First-principles data

RPBE//PBE0-D3(BJ) gives the gas-phase reaction Zn(C2H5)Cl → ZnHCl + C2H4 (remark: the same calculation in ωB97M-V missed its lab check on main-group barriers) an activation enthalpy ΔH‡ at 298 K, one step of 213.7 kJ/mol.

B3LYP-D4/C-PCM with no outer waters gives [CeF5]²⁻ dissolved in water (trigonal bipyramidal, doublet) a minimum bond length r_min(Ce–F) of 2.271 Å and a longest Ce–F bond distance of 2.311 Å.

r²SCAN+rVV10 gives one Cl2 molecule in SiO2 glass (saddle-point configuration at one amorphous cell's Si9O9 ring bottleneck, nearest atom 2.13 Å from the center in the gas-free matrix, minimum penetrant–matrix distance Cl–O 2.70 Å) (remark: a learned potential made the glass) a highest harmonic vibrational wavenumber of the guest in the rigid glass of 550 cm^-1, a 2nd highest harmonic frequency of the guest (host atoms fixed) of 240 cm^-1, a harmonic vibrational frequency of the guest's 3rd highest mode with the glass atoms frozen of 190 cm^-1, a 4th highest harmonic eigenfrequency of the guest with the glass immobilised of 160 cm^-1 and a 5th highest harmonic eigenfrequency of the guest with the glass immobilised of 110 cm^-1.

B2GP-PLYP-D3(BJ)//ωB97X-D3(BJ) predicts that gas-phase CuH2 fragmenting into CuH and atomic hydrogen (remark: not checked against measurements; the double hybrid and the other functionals disagree) has a 0 K bond dissociation energy of 0.59 eV.